{"compound": "second transition state in the aqueous cleavage of the Si-N bond of Si(NHSiH3)3-NH2 (a cluster model of silicon nitride) by F⁻", "system": "3 further explicit waters, etchant at 1 mol/L, associative path; at this point: H transfer", "method": "ωB97M-V/SMD//B3LYP-D4", "Si-N Wiberg bond order (bond to the leaving group)": 0.56, "partial charge on the central Si from IAO population analysis [e]": 1.73, "net atomic charge of the leaving N from IAO population analysis [e]": -0.90}
{"compound": "intermediate in the aqueous cleavage of the Si-N bond of Si(NHSiH3)2(NH2)-NH2 (a cluster model of silicon nitride) by water", "system": "3 further explicit waters, in pure water, associative path; at this point: adduct", "method": "ωB97M-V/SMD//B3LYP-D4", "Si-N Wiberg bond order (bond to the leaving group)": 0.35, "partial charge on the central Si from IAO population analysis [e]": 1.72, "net atomic charge of the leaving N from IAO population analysis [e]": -0.77, "Wiberg bond index (WBI) for the new Si-O bond": 0.59}